Q: What does DFT (r2SCAN) give for the (112) surface of La<sub>3</sub>In<sub>2</sub> in Immm?
A: The surface energy γ is 0.80 J m⁻².

Task: estimate the DFT (r2SCAN) result for the (010) surface of Sc<sub>4</sub>AsTe<sub>3</sub> in Cmmm.
Answer: surface energy γ 0.47 J m⁻²

Q: What does HSEsol give for ordered Al<sub>2</sub>SiTe<sub>0.9375</sub>S<sub>0.0625</sub> in P-4?
A: The volume per atom is 25.6 A^3/atom.

Task: estimate the the study of adsorption in BEEF-vdW (on RPBE's structures) result for the (10-10) surface of Sc6ZnTe2 in P-62m (slab: large).
Answer: σ<sub>BEEF</sub>-vdW(ΔE<sub>ads</sub>(H)) 0.18 eV, σ<sub>BEEF</sub>-vdW(ΔE<sub>ads</sub>(S)) 0.22 eV and Bayesian error estimate (BEEF-vdW) for the difference in hydrogen and sulfur adsorption energies 0.15 eV